compound; symmetry; method; remark; total-energy difference E − E_Fd3̄m [meV atom⁻¹]
beta-quartz SiO₂; -; rigid-ion Morse (force field); -; -62.10
cubic NaTaO₃; Pm3̄m, No. 221; GGA-PBEsol; -; -80.26
1T-HfS₂; P3̄m1, No. 164; HSEsol; doubtful: it includes the strain energy of another functional's geometry; -8.78
PbSnO₃; C2/m, No. 12; DFT-LDA; doubtful: it includes the strain energy of another functional's geometry; -85.35